Computed values

Within r2SCAN, interstitial Ni at the Lomer edge dislocation in Si in Fd-3m (Burgers vector 1/2⟨110⟩, line along ⟨110⟩, glide plane (001), core structure: 5/7 ring, one defect per 15.4 Å of line) (remark: the crystal between the cell's cores is strongly sheared) is found to have a distance from Ni to its nearest atom (in the bulk, charge 0) of 2.29 Å, a Löwdin charge of Ni (in the bulk, charge 0) of 0.51 e and a relaxation volume (in the bulk, charge 0) of 4.3 Å³.
Within r2SCAN, Ni interstitial in a-Al$_2$O$_3$ (charge +3, mean over cells' lowest sites) (remark: this method missed its lab check; a learned potential made the glass; charge or spin leaves the guest in some cells; an electronic state is unsure) is found to have a distance from Ni to its nearest atom of 1.82 Å.
Ni interstitial at the C-core 30° basal Shockley partial dislocation in SiC in P6$_3$mc, no. 186 (4H polytype, Burgers vector 1/3⟨1-100⟩, line along ⟨11-20⟩, glide plane (0001), core structure: glide set, with its core atoms paired along the line, one defect per 12.3 Å of line) was studied in r2SCAN, where its distance from Ni to its nearest atom (in the bulk, charge 0) equals 1.98 Å, its Löwdin charge of Ni (in the bulk, charge 0) equals 0.68 e and its relaxation volume (in the bulk, charge 0) equals 8.6 Å³.
Within PBEsol, Ni_Ru at an edge ⟨a⟩ dislocation with a prismatic glide plane in Ru in P6$_3$/mmc, no. 194 (Burgers vector 1/3⟨11-20⟩, line along [0001], glide plane (1-100), one defect per 8.5 Å of line) is found to have a distance from Ni to its nearest atom (in the bulk) of 2.62 Å and a Löwdin charge of Ni (in the bulk) of 0.43 e.
Within r2SCAN, interstitial Ni at the As core of the 90° Shockley partial in GaAs in F-43m (Burgers vector 1/6⟨112⟩, line along ⟨110⟩, glide plane (111), core structure: glide set, with the double-period reconstruction, one defect per 16.0 Å of line) is found to have a distance from Ni to its nearest atom (at the core, charge -1) of 2.23 Å, a Löwdin charge of Ni (at the core, charge -1) of 0.65 e, a Hirshfeld moment of Ni (at the core, charge -1) of 0.53 μB, a distance of its best site from the core's centre (charge -1) of 1.4 Å and an excess Voronoi volume of its best site in the clean core (charge -1) of 1.8 %.
Within r2SCAN, interstitial Ni at the core of the 30° Shockley partial dislocation with P core atoms in GaP in F$\bar{4}$3m, no. 216 (Burgers vector 1/6⟨112⟩, line along ⟨110⟩, glide plane (111), core structure: glide set, with its core atoms paired along the line, one defect per 15.4 Å of line) is found to have a distance from Ni to its nearest atom (in the bulk, charge 0) of 2.26 Å, a Löwdin charge of Ni (in the bulk, charge 0) of 0.52 e and a relaxation volume (in the bulk, charge 0) of 6.0 Å³.